DFT results

| Crystal | System | Method | eQV_zz/h at the ⁷⁵As nucleus [MHz] | Voronoi spin population of the atom [electrons] |
|---|---|---|---|---|
| GaAs | $\mathrm{V_{Ga}}$-$\mathrm{B_{Ga}}$ pair, charge -1, spin 1, about Cs symmetry, nucleus: As with 1 B at 2.12 Å and 2 Ga at 2.50 Å, with the most spin | PBEsol on HSE06 geometries | 28.5 | 0.293 |